Calculated properties

Within DD-r2SCAN, a vacancy–zinc defect pair (v_O–Zn_Ga) in InGaZnO4 [P2/m, #10] (with its cations ordered, on the O site with 2 Ga + 2 Zn neighbours at a mean 1.99 Å, net spin 1 μB at charge 0 and 0 μB at charge -1) (remark: one charge is never the lowest (negative U); such barriers missed their lab check, and real ones can be far lower) is found to have a classical barrier for electron capture at charge state 0 (configuration-coordinate diagram) of 0.08 eV, an electron capture barrier from Marcus theory (initial charge state 0) of 0.08 eV, an E_b,p (classical, CC diagram, q = -1 before capture) of 1.28 eV and a hole capture barrier from Marcus theory (initial charge state -1) of 1.30 eV.

Within ωB97M-V//r2SCAN+rVV10, the reaction O-H* + SiMe3Cl → O-SiMe2Cl* + CH4 (first ligand exchange) on amorphous SiO2 with 4.1 OH/nm² (1.45 nm² cell) (remark: r2SCAN+rVV10 missed its lab check on barriers; one patch of a glass that a learned potential made) is found to have an activation barrier relative to the adsorbed state of 2.16 eV, a transition-state energy relative to the separated reactants of 1.29 eV, a reverse reaction barrier relative to the adsorbed product state of 3.22 eV and an energetic span δE, max(E_j − E_i) with state j after state i, desorption included of 2.16 eV.